DFT results

LiNbFe2P2 (#51)
functional: DFT-r2SCAN
energy change from FM to the most stable non-FM ordering: -18 meV per magnetic atom

Mn2Sn3Si4 (I4/mmm)
functional: DFT-r2SCAN
magnetic moment: 0.00 Bohr magnetons per atom

orthorhombic CuGeO3
functional: r²SCAN+U+rVV10
energy gain of the most stable altermagnetic configuration over the lowest non-altermagnetic one: -4.3 meV per magnetic atom

NiAlSb (Pmmn)
functional: r²SCAN+rVV10
calculated density: 5.96 g/cm3
energy above the convex hull of competing phases: 334 meV per atom
atomization energy per atom: 3.93 eV/atom
density of states at the Fermi energy: 0.41 per eV per atom

BaMgSn2Se6 (#1)
functional: DFT-r2SCAN
magnetic moment: 0.00 Bohr magnetons per atom

CuMg4Ni3O8 (#12)
functional: r²SCAN+U
bulk modulus B0: 184 GPa

Pb2TiO6 (#60)
functional: r²SCAN+rVV10
theoretical lowest direct bandgap: 1.13 eV

TiMo3 (#225)
functional: DFT-r2SCAN
volume per atom: 15.6 A^3/atom

Bi2IrO6 (#146)
functional: DFT-r2SCAN
calculated density: 8.69 g/cm3
atomization energy per atom: 4.18 eV/atom
density of states at the Fermi energy: 0.33 per eV per atom

SrZn3O4 (#152)
functional: DFT-r2SCAN
calculated density: 5.50 g/cm3
atomization energy per atom: 4.15 eV/atom

TiW2O6 (#2)
functional: r²SCAN+U
maximum on-site magnetic moment: 0.91 μB
magnetic polarization J: 0.00 T
energy change from FM to the most stable non-FM ordering: -26 meV per magnetic atom

Ir2O3 (#2)
functional: DFT-r2SCAN
magnetic moment: 0.00 Bohr magnetons per atom